Simulation summary

Compound & System & Theory & Remark & Result \\
\hline
polar o-phase (Pca21) HfO2 (011) film with 8 layers of metal ions and vacuum on both sides & polar axis: c, biaxial strain: -1.5%, adsorbates per 36 Å² cell: 1 OH⁻ (positive face) + 1 H⁺ (negative face) & r2SCAN+rVV10 & not checked against measurements & (d_1,2 − d_bulk)/d_bulk for cation planes numbered from the +P face -21.1 %; (d_2,3 − d_bulk)/d_bulk for cation planes numbered from the +P face 10.0 %; (d_3,4 − d_bulk)/d_bulk for cation planes numbered from the +P face -2.7 %; (d_4,5 − d_bulk)/d_bulk for cation planes numbered from the +P face 2.0 %; (d_5,6 − d_bulk)/d_bulk for cation planes numbered from the +P face -1.7 %; (d_6,7 − d_bulk)/d_bulk for cation planes numbered from the +P face 4.0 % \\
polar o-phase (Pca21) Hf0.5Zr0.5O2 (111) film with 5 layers of metal ions and vacuum on both sides & polar along c, Hf and Zr ordered in alternate layers, after adsorption of 6 H2O on each face of the 45 Å² cell & r2SCAN+rVV10 & not checked against measurements & (d_1,2 − d_bulk)/d_bulk for cation planes numbered from the +P face 0.8 %; (d_2,3 − d_bulk)/d_bulk for cation planes numbered from the +P face 0.6 %; (d_3,4 − d_bulk)/d_bulk for cation planes numbered from the +P face 0.5 %; (d_4,5 − d_bulk)/d_bulk for cation planes numbered from the +P face 0.3 % \\
substrate-free ZrO2 film 8 cation layers thick, cut parallel to the (-101) plane of the monoclinic P21/c crystal & biaxial strain ε = +1.5%, bare surfaces & r2SCAN+rVV10 & this method missed its lab check & cation interlayer relaxation Δd_1,2 vs. bulk (counted from the surface inward, top and bottom averaged) -12.6 %; cation interlayer relaxation Δd_2,3 vs. bulk (counted from the surface inward, top and bottom averaged) -5.9 %; cation interlayer relaxation Δd_3,4 vs. bulk (counted from the surface inward, top and bottom averaged) 1.4 %; cation interlayer relaxation Δd_4,5 vs. bulk (counted from the surface inward, top and bottom averaged) -4.3 % \\